Simulation summary

When Ir1 N1 Ti3 (Imma) is calculated with PBEsol+DMFT at 600 K with a fixed double counting, the magnetic ions' share of the states at the poorer edge of the gap by DMFT, taken as 0 if there is no gap or a wide band sets it is 0.00 %.
We ran r²SCAN on LaLuO3 (Pnma) and found that its volume is 14.6 Å³/atom.